DFT results

We ran r²SCAN on a Zn atom (bonded to 4 O; 3.61 Å from the defect) at an O vacancy (charge +2; the missing O was bonded to 1 Ga and 2 Zn; nearest metals Zn at 2.2 Å, Zn at 2.3 Å, Ga at 2.7 Å, Ga at 3.1 Å and Zn at 3.3 Å) in amorphous GaZnO_x (Ga/Zn = 1/5) (remark: not checked against measurements; a learned potential made the glass; includes a lasting rearrangement of the glass; without the cell's charged background, about 0.2 eV higher per unit of positive charge; with the core hole its sign may differ) and found that its initial-state Zn 1s binding-energy shift (relative to its element's mean in the defect-free film) is -0.09 eV and its initial-state Zn 1s binding-energy shift (relative to the same atom without the defect) is -0.24 eV.

When a Zn atom (neighbours O at 1.99, 2.02 and 2.06 Å; H at 1.61 Å; nearest metal Zn at 2.69 Å; 1.61 Å from the defect) at an O vacancy holding one H (charge -1; as H on metal; the missing O was bonded to 2 In and 2 Zn; nearest metals In at 1.4 Å, In at 2.3 Å, Zn at 2.4 Å, Zn at 3.1 Å and Zn at 3.1 Å) in In-Ga-Zn oxide (amorphous, 2:1:3 metal atomic ratio) is calculated with r²SCAN (remark: not checked against measurements; a learned potential made the glass; it may ionize in a larger cell; metals trap two of the electrons, and in HSE06 such forms are almost never as stable as charge +1; without the cell's charged background, about 0.2 eV higher per unit of positive charge; with the core hole its sign may differ), the initial-state Zn 1s binding-energy shift (relative to its element's mean in the defect-free film) is 0.64 eV and the initial-state Zn 1s binding-energy shift (relative to the same atom without the defect) is 0.32 eV.

When a Zn atom (bonded to 4 O; 3.67 Å from the defect) at an O vacancy holding one H (charge +1; as H on metal; the missing O was bonded to 1 In and 3 Zn; nearest metals In at 2.0 Å, Zn at 2.1 Å, Zn at 2.3 Å, Zn at 3.1 Å and Zn at 3.2 Å) in amorphous In-Zn oxide (In:Zn = 1:5) is calculated with r²SCAN (remark: not checked against measurements; a learned potential made the glass; without the cell's charged background, about 0.2 eV higher per unit of positive charge; with the core hole its sign may differ), the initial-state Zn 1s binding-energy shift (relative to its element's mean in the defect-free film) is -0.16 eV and the initial-state Zn 1s binding-energy shift (relative to the same atom without the defect) is 0.02 eV.

We ran r²SCAN on a Zn atom (bonded to 4 O; 3.96 Å from the defect) at an O vacancy with one H 3.8 Å away (charge -1; as H on metal; the missing O was bonded to 2 Ga and 1 Zn; the metals nearest to the vacant site are Zn at 1.7 Å, Ga at 1.8 Å, Zn at 2.1 Å, Zn at 2.4 Å and Zn at 2.8 Å) in amorphous GaZnO_x (Ga/Zn = 1/2) (remark: not checked against measurements; a learned potential made the glass; metals trap two of the electrons, and in HSE06 such forms are almost never as stable as charge +1; without the cell's charged background, about 0.2 eV higher per unit of positive charge; with the core hole its sign may differ) and found that its initial-state Zn 1s binding-energy shift (relative to its element's mean in the defect-free film) is -0.10 eV and its initial-state Zn 1s binding-energy shift (relative to the same atom without the defect) is 0.00 eV.